Relaxed structures from a DFT study of B on Ge's site next to N on Ge's site in Ge (Fd-3m)

They can include metastable forms and reference structures, such as a clean host or a free molecule. Learned potentials proposed many of the starting structures, and made any amorphous part.

A periodic cell (BGe214N, charge -3, net moment 1 μB), relaxed in HSE06:
216
Lattice="-16.9712 0.0001 0 -0.0001 16.9732 0 0 0 -16.9735" pbc="T T T"
Ge -16.266 0.718 -16.264
Ge -10.589 0.711 -16.275
Ge -4.928 0.74 -16.29
Ge -13.441 3.529 -16.261
Ge -7.717 3.592 -16.3
Ge -2.032 3.621 -16.315
Ge -16.327 6.271 -16.296
Ge -10.605 6.364 -16.277
Ge -4.784 6.476 -16.288
Ge -13.465 9.173 -16.285
Ge -7.742 9.175 -16.271
Ge -16.327 11.952 -16.301
Ge -10.605 12.012 -16.276
Ge -4.922 11.965 -16.274
Ge -13.449 14.833 -16.275
Ge -7.76 14.843 -16.275
Ge -2.124 14.844 -16.278
Ge -2.134 9.004 -16.183
Ge -12.012 2.118 -14.859
Ge -6.348 2.144 -14.866
Ge -0.715 2.144 -14.866
Ge -14.858 4.949 -14.856
Ge -3.504 4.95 -14.86
Ge -9.172 4.957 -14.868
Ge -12.033 7.774 -14.864
Ge -6.318 7.755 -14.852
Ge -14.864 10.597 -14.862
Ge -9.177 10.593 -14.869
Ge -12.019 13.431 -14.859
Ge -6.341 13.407 -14.873
Ge -0.712 13.415 -14.868
Ge -14.853 16.262 -14.86
Ge -9.178 16.262 -14.86
Ge -3.531 16.277 -14.868
Ge -0.624 7.732 -14.781
Ge -3.497 10.55 -14.84
Ge -7.766 0.72 -13.454
Ge -10.592 3.539 -13.451
Ge -10.61 9.189 -13.454
Ge -13.445 12.016 -13.452
Ge -16.269 14.838 -13.452
Ge -4.944 14.849 -13.458
Ge -13.432 0.703 -13.442
Ge -2.113 0.714 -13.448
Ge -16.255 3.525 -13.433
Ge -4.927 3.553 -13.448
Ge -2.099 6.344 -13.411
Ge -13.435 6.354 -13.439
Ge -7.769 6.374 -13.443
Ge -16.229 9.182 -13.4
Ge -4.955 9.196 -13.417
Ge -7.776 12.018 -13.447
Ge -2.124 12.012 -13.437
Ge -10.605 14.853 -13.446
Ge -14.845 2.114 -12.016
Ge -9.184 2.124 -12.028
Ge -3.53 2.127 -12.031
Ge -12.009 4.948 -12.027
Ge -0.695 4.932 -12.001
Ge -6.357 4.951 -12.028
Ge -14.824 7.771 -11.998
Ge -9.199 7.777 -12.029
Ge -3.527 7.772 -12.018
Ge -12.027 10.602 -12.034
Ge -6.37 10.612 -12.013
Ge -0.701 10.603 -12.018
Ge -14.853 13.432 -12.027
Ge -9.192 13.437 -12.032
Ge -3.531 13.443 -12.028
Ge -12.02 16.264 -12.023
Ge -6.356 16.269 -12.04
Ge -0.709 16.259 -12.032
Ge -16.264 0.695 -10.608
Ge -10.604 0.712 -10.61
Ge -4.946 0.717 -10.622
Ge -13.425 3.535 -10.608
Ge -7.773 3.54 -10.608
Ge -2.118 3.525 -10.593
Ge -16.257 6.36 -10.594
Ge -10.608 6.364 -10.6
Ge -4.947 6.363 -10.604
Ge -13.425 9.191 -10.593
Ge -7.794 9.195 -10.609
Ge -2.119 9.191 -10.602
Ge -16.265 12.022 -10.601
Ge -10.617 12.023 -10.62
Ge -4.952 12.037 -10.61
Ge -13.44 14.849 -10.608
Ge -7.779 14.861 -10.621
Ge -2.121 14.855 -10.602
Ge -12.016 2.123 -9.185
Ge -6.357 2.124 -9.194
Ge -0.702 2.108 -9.184
Ge -14.84 4.944 -9.185
Ge -9.188 4.952 -9.186
Ge -3.53 4.952 -9.184
Ge -12.033 7.77 -9.178
Ge -6.374 7.781 -9.2
Ge -0.71 7.771 -9.182
Ge -14.854 10.601 -9.185
Ge -9.213 10.61 -9.196
Ge -3.538 10.618 -9.2
Ge -12.028 13.433 -9.191
Ge -0.709 13.436 -9.183
Ge -6.367 13.454 -9.197
Ge -14.852 16.259 -9.183
Ge -9.191 16.27 -9.193
Ge -3.529 16.295 -9.199
Ge -13.439 0.709 -7.771
Ge -7.778 0.717 -7.775
Ge -16.263 3.533 -7.779
Ge -10.606 3.543 -7.765
Ge -4.945 3.535 -7.771
Ge -7.771 6.364 -7.769
Ge -2.124 6.364 -7.756
Ge -16.269 9.188 -7.765
Ge -10.632 9.195 -7.777
Ge -4.958 9.201 -7.798
Ge -13.446 12.021 -7.768
Ge -7.796 12.036 -7.793
Ge -2.122 12.016 -7.769
Ge -16.271 14.85 -7.76
Ge -10.613 14.855 -7.78
Ge -4.954 14.892 -7.797
Ge -2.123 0.721 -7.75
Ge -13.455 6.366 -7.749
Ge -14.853 2.123 -6.354
Ge -0.694 4.938 -6.355
Ge -6.339 4.961 -6.351
Ge -9.217 7.78 -6.383
Ge -3.56 7.799 -6.37
Ge -6.38 10.622 -6.393
Ge -9.202 13.444 -6.36
Ge -3.536 13.483 -6.403
Ge -12.026 16.265 -6.356
Ge -6.36 16.29 -6.351
Ge -9.185 2.132 -6.349
Ge -3.515 2.163 -6.326
Ge -12.029 4.95 -6.344
Ge -14.898 7.755 -6.322
Ge -12.046 10.599 -6.345
Ge -0.73 10.577 -6.343
Ge -14.864 13.424 -6.343
Ge -0.707 16.272 -6.34
Ge -7.81 9.202 -4.992
Ge -4.97 12.087 -5.024
Ge -16.278 0.731 -4.924
Ge -10.613 0.717 -4.943
Ge -4.94 0.736 -4.933
Ge -7.754 3.545 -4.939
Ge -13.46 3.551 -4.926
Ge -2.151 3.625 -4.885
Ge -4.886 6.328 -4.924
Ge -16.366 6.399 -4.876
Ge -10.607 6.367 -4.935
Ge -2.11 9.133 -4.911
Ge -13.47 9.18 -4.93
Ge -16.282 11.992 -4.934
Ge -10.622 12.024 -4.944
Ge -2.123 14.847 -4.932
Ge -13.447 14.851 -4.94
Ge -7.787 14.869 -4.947
Ge -3.56 10.669 -3.666
Ge -6.407 7.754 -3.634
Ge -12.035 2.126 -3.528
Ge -6.285 2.205 -3.5
Ge -0.701 2.181 -3.52
Ge -14.91 4.947 -3.524
Ge -9.179 4.953 -3.523
Ge -12.04 7.769 -3.521
Ge -14.942 10.522 -3.496
Ge -9.198 10.608 -3.541
Ge -12.048 13.422 -3.524
Ge -6.371 13.448 -3.545
Ge -0.728 13.402 -3.512
Ge -14.863 16.269 -3.526
Ge -9.186 16.292 -3.526
Ge -3.527 16.282 -3.522
Ge -3.22 5.298 -3.372
Ge -1.075 7.471 -3.353
Ge -4.977 9.23 -2.338
Ge -4.796 3.695 -2.163
Ge -16.429 9.032 -2.151
Ge -13.459 0.723 -2.107
Ge -7.741 0.749 -2.127
Ge -2.118 0.746 -2.117
Ge -10.609 3.54 -2.119
Ge -13.477 6.359 -2.115
Ge -7.749 6.37 -2.124
Ge -10.61 9.188 -2.122
Ge -13.484 11.98 -2.126
Ge -7.767 12.011 -2.123
Ge -2.154 11.959 -2.121
Ge -16.28 14.841 -2.118
Ge -10.613 14.854 -2.122
Ge -4.946 14.851 -2.122
Ge -16.363 3.64 -2.028
N -3.652 8.334 -1.542
Ge -0.979 5.245 -0.931
Ge -6.331 10.565 -0.755
Ge -9.164 2.149 -0.704
Ge -14.89 2.161 -0.72
Ge -3.506 2.194 -0.698
Ge -12.036 4.953 -0.71
Ge -6.252 5.034 -0.701
Ge -14.918 7.749 -0.69
Ge -9.179 7.778 -0.714
Ge -0.802 10.475 -0.689
Ge -12.037 10.597 -0.709
Ge -14.884 13.402 -0.701
Ge -9.189 13.435 -0.717
Ge -3.537 13.415 -0.715
Ge -12.031 16.271 -0.708
Ge -6.352 16.28 -0.71
Ge -0.714 16.277 -0.711
B -3.518 7.876 -0.304

A periodic cell (BGe214N, charge -2, net moment 2 μB), relaxed in HSE06:
216
Lattice="-16.9712 0.0001 0 -0.0001 16.9732 0 0 0 -16.9735" pbc="T T T"
Ge -16.359 6.339 -16.388
Ge -16.261 0.702 -16.272
Ge -10.615 0.716 -16.27
Ge -4.956 0.693 -16.265
Ge -13.45 3.543 -16.273
Ge -7.768 3.548 -16.278
Ge -2.09 3.522 -16.315
Ge -10.617 6.366 -16.273
Ge -4.929 6.404 -16.299
Ge -13.499 9.166 -16.323
Ge -7.782 9.197 -16.269
Ge -16.28 11.986 -16.308
Ge -10.625 12.008 -16.274
Ge -4.965 12.045 -16.256
Ge -13.441 14.844 -16.273
Ge -2.122 14.847 -16.266
Ge -7.797 14.853 -16.265
Ge -2.151 9.31 -16.203
Ge -12.031 2.134 -14.855
Ge -6.363 2.125 -14.857
Ge -0.712 2.119 -14.861
Ge -14.911 4.979 -14.916
Ge -9.192 4.956 -14.858
Ge -3.514 4.954 -14.904
Ge -12.057 7.779 -14.882
Ge -6.359 7.779 -14.859
Ge -0.74 7.775 -14.91
Ge -14.865 10.594 -14.874
Ge -9.203 10.603 -14.854
Ge -12.03 13.429 -14.856
Ge -0.707 13.419 -14.867
Ge -14.852 16.262 -14.854
Ge -9.202 16.276 -14.851
Ge -3.554 10.682 -14.789
Ge -6.38 13.449 -14.842
Ge -3.538 16.259 -14.846
Ge -16.271 3.547 -13.458
Ge -4.932 3.551 -13.465
Ge -13.47 6.357 -13.47
Ge -2.126 6.369 -13.459
Ge -16.286 9.17 -13.472
Ge -10.627 9.185 -13.45
Ge -13.441 0.711 -13.44
Ge -7.78 0.715 -13.437
Ge -2.12 0.705 -13.436
Ge -10.609 3.543 -13.44
Ge -7.78 6.373 -13.437
Ge -4.956 9.202 -13.43
Ge -13.448 12.009 -13.449
Ge -7.787 12.018 -13.434
Ge -2.121 12.062 -13.395
Ge -16.266 14.842 -13.445
Ge -10.614 14.85 -13.441
Ge -4.954 14.854 -13.424
Ge -14.858 2.135 -12.032
Ge -9.193 2.13 -12.021
Ge -3.533 2.133 -12.029
Ge -12.038 4.959 -12.037
Ge -6.353 4.954 -12.033
Ge -0.713 4.958 -12.033
Ge -14.865 7.777 -12.037
Ge -9.202 7.78 -12.018
Ge -3.534 7.778 -12.027
Ge -12.029 10.602 -12.027
Ge -6.371 10.605 -12.011
Ge -0.709 10.593 -12.031
Ge -14.855 13.427 -12.027
Ge -9.198 13.438 -12.022
Ge -3.54 13.458 -11.987
Ge -12.026 16.268 -12.026
Ge -6.366 16.277 -12.016
Ge -0.708 16.262 -12.019
Ge -16.268 0.722 -10.607
Ge -10.608 0.709 -10.61
Ge -4.946 0.721 -10.605
Ge -13.442 3.544 -10.609
Ge -7.77 3.544 -10.61
Ge -2.121 3.547 -10.606
Ge -16.274 6.369 -10.607
Ge -10.621 6.365 -10.602
Ge -4.945 6.366 -10.603
Ge -13.446 9.187 -10.615
Ge -7.776 9.187 -10.591
Ge -2.117 9.183 -10.602
Ge -16.265 12.006 -10.613
Ge -10.611 12.019 -10.61
Ge -4.948 12.013 -10.592
Ge -13.44 14.849 -10.613
Ge -7.779 14.852 -10.606
Ge -2.117 14.859 -10.581
Ge -12.022 2.127 -9.197
Ge -6.357 2.136 -9.182
Ge -0.707 2.144 -9.177
Ge -14.858 4.956 -9.186
Ge -9.181 4.959 -9.189
Ge -3.528 4.961 -9.179
Ge -12.045 7.776 -9.182
Ge -6.342 7.779 -9.167
Ge -0.707 7.777 -9.17
Ge -14.854 10.597 -9.19
Ge -9.197 10.605 -9.188
Ge -3.53 10.593 -9.176
Ge -12.024 13.435 -9.194
Ge -6.364 13.435 -9.187
Ge -0.708 13.412 -9.186
Ge -14.854 16.27 -9.201
Ge -9.192 16.269 -9.191
Ge -3.533 16.28 -9.183
Ge -13.437 0.711 -7.782
Ge -7.774 0.712 -7.777
Ge -2.119 0.717 -7.77
Ge -10.604 3.542 -7.781
Ge -4.94 3.547 -7.76
Ge -7.755 6.36 -7.754
Ge -16.26 9.197 -7.756
Ge -10.615 9.189 -7.778
Ge -13.436 12.017 -7.782
Ge -7.774 12.015 -7.772
Ge -2.11 11.991 -7.752
Ge -16.262 14.841 -7.791
Ge -10.605 14.85 -7.779
Ge -4.946 14.852 -7.777
Ge -16.274 3.572 -7.744
Ge -13.469 6.374 -7.75
Ge -2.119 6.364 -7.742
Ge -4.902 9.169 -7.727
Ge -14.853 2.128 -6.367
Ge -9.184 2.134 -6.362
Ge -12.027 4.954 -6.368
Ge -9.194 7.778 -6.364
Ge -12.031 10.598 -6.36
Ge -6.348 10.598 -6.36
Ge -14.85 13.433 -6.369
Ge -9.191 13.432 -6.36
Ge -3.531 13.428 -6.368
Ge -12.019 16.27 -6.365
Ge -6.359 16.268 -6.361
Ge -0.705 16.251 -6.377
Ge -3.519 2.133 -6.349
Ge -6.313 4.978 -6.314
Ge -0.683 5.012 -6.285
Ge -14.913 7.751 -6.3
Ge -3.441 7.805 -6.261
Ge -0.729 10.554 -6.306
Ge -16.257 0.684 -4.967
Ge -10.606 0.718 -4.952
Ge -13.462 3.565 -4.952
Ge -13.465 9.201 -4.952
Ge -7.768 9.181 -4.95
Ge -16.253 12.007 -4.963
Ge -10.608 12.011 -4.952
Ge -13.43 14.842 -4.957
Ge -2.117 14.841 -4.951
Ge -4.945 0.712 -4.947
Ge -7.763 3.547 -4.944
Ge -2.111 3.541 -4.931
Ge -10.615 6.369 -4.947
Ge -4.853 6.351 -4.871
Ge -4.911 11.989 -4.947
Ge -7.768 14.844 -4.949
Ge -16.459 6.584 -4.747
Ge -1.854 9.003 -4.728
Ge -0.689 2.094 -3.557
Ge -14.915 4.997 -3.567
Ge -3.459 10.547 -3.567
Ge -12.034 2.136 -3.542
Ge -6.358 2.125 -3.527
Ge -9.191 4.958 -3.536
Ge -12.05 7.776 -3.541
Ge -6.343 7.778 -3.535
Ge -14.925 10.548 -3.509
Ge -9.191 10.596 -3.536
Ge -12.036 13.412 -3.538
Ge -6.347 13.416 -3.54
Ge -0.707 13.414 -3.542
Ge -14.844 16.252 -3.542
Ge -9.196 16.26 -3.537
Ge -3.532 16.26 -3.539
Ge -3.387 4.976 -3.415
Ge -16.513 8.995 -2.38
Ge -16.2 3.459 -2.151
Ge -13.413 0.681 -2.13
Ge -7.783 0.707 -2.123
Ge -2.117 0.702 -2.127
Ge -10.613 3.544 -2.126
Ge -4.915 3.534 -2.141
Ge -13.474 6.36 -2.128
Ge -7.767 6.368 -2.122
Ge -10.619 9.182 -2.13
Ge -4.996 9.274 -2.144
Ge -13.471 11.989 -2.138
Ge -7.8 12.04 -2.123
Ge -2.13 12.008 -2.118
Ge -16.268 14.839 -2.131
Ge -10.618 14.838 -2.13
Ge -4.952 14.847 -2.124
B -2.116 5.952 -2.012
N -2.244 7.182 -1.537
Ge -0.728 4.866 -0.884
Ge -14.964 7.796 -0.811
Ge -0.701 10.541 -0.776
Ge -14.812 2.082 -0.715
Ge -9.195 2.129 -0.71
Ge -3.543 2.102 -0.704
Ge -12.037 4.958 -0.717
Ge -6.336 4.952 -0.721
Ge -9.194 7.778 -0.712
Ge -3.577 7.983 -0.657
Ge -12.046 10.591 -0.718
Ge -6.394 10.648 -0.704
Ge -14.855 13.424 -0.714
Ge -9.214 13.437 -0.708
Ge -3.538 13.436 -0.709
Ge -12.012 16.251 -0.71
Ge -6.375 16.258 -0.709
Ge -0.705 16.258 -0.713

A periodic cell (BGe214N, charge -1, net moment 1 μB), relaxed in HSE06:
216
Lattice="-16.9712 0.0001 0 -0.0001 16.9732 0 0 0 -16.9735" pbc="T T T"
Ge -16.391 6.387 -16.39
Ge -2.1 9.067 -16.39
Ge -16.279 0.724 -16.278
Ge -10.628 0.701 -16.266
Ge -13.461 3.549 -16.279
Ge -2.163 3.544 -16.274
Ge -4.942 6.323 -16.274
Ge -10.618 6.364 -16.271
Ge -13.489 9.179 -16.317
Ge -7.762 9.179 -16.278
Ge -16.279 11.97 -16.318
Ge -10.611 12.009 -16.276
Ge -4.937 11.997 -16.279
Ge -13.45 14.848 -16.276
Ge -7.785 14.831 -16.266
Ge -2.123 14.841 -16.271
Ge -4.969 0.676 -16.247
Ge -7.81 3.517 -16.247
Ge -12.045 2.127 -14.857
Ge -0.722 2.137 -14.868
Ge -14.935 4.968 -14.936
Ge -12.054 7.782 -14.884
Ge -6.349 7.764 -14.868
Ge -0.711 7.776 -14.855
Ge -3.519 10.523 -14.936
Ge -14.857 10.602 -14.869
Ge -9.186 10.598 -14.866
Ge -12.022 13.437 -14.865
Ge -6.359 13.414 -14.857
Ge -0.705 13.404 -14.884
Ge -14.86 16.274 -14.866
Ge -9.2 16.259 -14.854
Ge -6.376 2.11 -14.84
Ge -9.212 4.949 -14.843
Ge -3.565 4.921 -14.825
Ge -3.538 16.247 -14.843
Ge -16.279 3.548 -13.454
Ge -13.486 6.365 -13.486
Ge -10.614 9.183 -13.458
Ge -4.939 9.179 -13.454
Ge -13.439 12.02 -13.454
Ge -2.122 11.973 -13.486
Ge -16.275 14.845 -13.458
Ge -13.449 0.708 -13.438
Ge -7.788 0.698 -13.428
Ge -2.132 0.715 -13.445
Ge -10.628 3.536 -13.432
Ge -4.969 3.517 -13.406
Ge -7.771 6.355 -13.445
Ge -2.131 6.356 -13.444
Ge -16.266 9.192 -13.443
Ge -7.778 12.009 -13.438
Ge -10.612 14.847 -13.438
Ge -4.951 14.831 -13.432
Ge -14.86 2.136 -12.03
Ge -9.2 2.124 -12.016
Ge -3.538 2.113 -12.004
Ge -6.373 4.949 -12.004
Ge -12.052 4.961 -12.038
Ge -0.713 4.954 -12.021
Ge -14.856 7.778 -12.028
Ge -9.184 7.778 -12.032
Ge -3.532 7.774 -12.021
Ge -12.017 10.608 -12.038
Ge -6.351 10.598 -12.03
Ge -0.709 10.602 -12.028
Ge -14.85 13.442 -12.038
Ge -9.19 13.433 -12.026
Ge -3.525 13.407 -12.038
Ge -12.025 16.269 -12.026
Ge -6.362 16.259 -12.016
Ge -0.709 16.275 -12.032
Ge -16.275 0.728 -10.601
Ge -10.612 0.708 -10.603
Ge -4.951 0.701 -10.588
Ge -13.45 3.546 -10.604
Ge -7.785 3.536 -10.588
Ge -2.123 3.541 -10.598
Ge -16.27 6.37 -10.604
Ge -10.602 6.365 -10.614
Ge -4.945 6.364 -10.598
Ge -13.43 9.195 -10.621
Ge -7.758 9.183 -10.601
Ge -2.117 9.188 -10.604
Ge -16.263 12.029 -10.621
Ge -10.604 12.019 -10.612
Ge -4.94 12.009 -10.604
Ge -7.778 14.847 -10.603
Ge -13.439 14.855 -10.612
Ge -2.121 14.857 -10.614
Ge -12.022 2.135 -9.194
Ge -6.359 2.127 -9.171
Ge -0.704 2.154 -9.161
Ge -14.856 4.962 -9.18
Ge -9.178 4.961 -9.164
Ge -3.527 4.959 -9.179
Ge -12.015 7.785 -9.201
Ge -6.332 7.782 -9.161
Ge -0.701 7.786 -9.178
Ge -14.845 10.614 -9.208
Ge -9.178 10.608 -9.199
Ge -3.525 10.603 -9.18
Ge -12.018 13.441 -9.198
Ge -6.352 13.437 -9.194
Ge -0.702 13.444 -9.201
Ge -14.85 16.281 -9.199
Ge -9.19 16.269 -9.19
Ge -3.525 16.281 -9.164
Ge -13.439 0.724 -7.777
Ge -7.778 0.708 -7.766
Ge -10.611 3.546 -7.765
Ge -4.937 3.549 -7.754
Ge -13.435 6.383 -7.78
Ge -2.116 6.37 -7.758
Ge -16.247 9.211 -7.777
Ge -10.594 9.195 -7.785
Ge -13.431 12.028 -7.785
Ge -7.762 12.02 -7.777
Ge -2.104 12.023 -7.78
Ge -4.94 14.848 -7.765
Ge -16.263 14.865 -7.785
Ge -10.604 14.855 -7.776
Ge -2.122 0.756 -7.73
Ge -16.279 3.587 -7.727
Ge -7.73 6.365 -7.73
Ge -4.899 9.179 -7.727
Ge -14.857 2.139 -6.358
Ge -9.185 2.136 -6.355
Ge -12.035 4.962 -6.359
Ge -14.859 7.781 -6.356
Ge -9.188 7.778 -6.359
Ge -12.007 10.614 -6.371
Ge -6.347 10.602 -6.358
Ge -0.706 10.6 -6.356
Ge -9.178 13.442 -6.365
Ge -3.525 13.423 -6.359
Ge -14.845 13.451 -6.371
Ge -12.017 16.281 -6.365
Ge -6.351 16.274 -6.355
Ge -0.709 16.271 -6.359
Ge -3.519 2.206 -6.28
Ge -6.28 4.968 -6.28
Ge -0.685 5.044 -6.281
Ge -3.442 7.802 -6.281
Ge -13.438 9.211 -4.968
Ge -16.247 12.02 -4.968
Ge -10.594 12.029 -4.952
Ge -13.43 14.865 -4.952
Ge -16.266 0.713 -4.949
Ge -10.614 0.728 -4.94
Ge -4.939 0.724 -4.936
Ge -7.762 3.548 -4.936
Ge -13.489 3.587 -4.936
Ge -10.612 6.37 -4.945
Ge -7.773 9.192 -4.949
Ge -4.899 11.97 -4.936
Ge -7.758 14.845 -4.94
Ge -2.117 14.847 -4.945
Ge -2.1 3.66 -4.824
Ge -4.827 6.386 -4.824
Ge -16.382 6.591 -4.833
Ge -1.896 9.076 -4.833
B -0.419 8.069 -3.825
Ge -14.934 5.045 -3.559
Ge -3.442 10.524 -3.559
Ge -6.349 2.137 -3.521
Ge -0.711 2.125 -3.533
Ge -12.054 2.154 -3.539
Ge -9.195 4.954 -3.531
Ge -12.038 7.786 -3.543
Ge -6.361 7.776 -3.533
Ge -14.859 10.6 -3.538
Ge -9.188 10.602 -3.535
Ge -12.015 13.444 -3.541
Ge -6.332 13.404 -3.539
Ge -0.701 13.421 -3.543
Ge -14.856 16.271 -3.535
Ge -9.184 16.275 -3.535
Ge -3.532 16.264 -3.531
Ge -3.389 5.097 -3.199
Ge -16.382 9.076 -2.347
Ge -7.771 0.715 -2.112
Ge -2.13 0.714 -2.113
Ge -13.486 0.756 -2.121
Ge -10.618 3.541 -2.121
Ge -4.942 3.544 -2.08
Ge -16.391 3.66 -2.143
Ge -13.458 6.37 -2.127
Ge -7.772 6.356 -2.113
Ge -4.827 9.067 -2.143
Ge -10.612 9.188 -2.126
Ge -13.435 12.023 -2.14
Ge -7.73 11.973 -2.121
Ge -2.117 12.001 -2.127
Ge -16.27 14.847 -2.126
Ge -4.945 14.841 -2.121
Ge -10.602 14.857 -2.122
N -2.44 6.047 -1.804
Ge -1.045 5.097 -0.854
Ge -3.389 7.442 -0.854
Ge -14.934 7.802 -0.801
Ge -0.685 10.524 -0.801
Ge -9.212 2.113 -0.705
Ge -3.565 2.094 -0.678
Ge -14.935 2.206 -0.725
Ge -6.392 4.921 -0.678
Ge -12.037 4.959 -0.716
Ge -9.195 7.774 -0.711
Ge -6.28 10.523 -0.725
Ge -12.035 10.603 -0.718
Ge -14.856 13.423 -0.718
Ge -9.178 13.407 -0.718
Ge -3.528 13.422 -0.716
Ge -6.373 16.247 -0.705
Ge -12.052 16.281 -0.718
Ge -0.713 16.264 -0.711
